DFT results

RbAgHgS2 in Cmme by r2SCAN+rVV10 (remark: without LO-TO splitting) -> highest zone-center phonon frequency 330 cm-1
GaSbO3 in R3m by r2SCAN+rVV10 (remark: without LO-TO splitting) -> highest zone-center phonon frequency 692 cm-1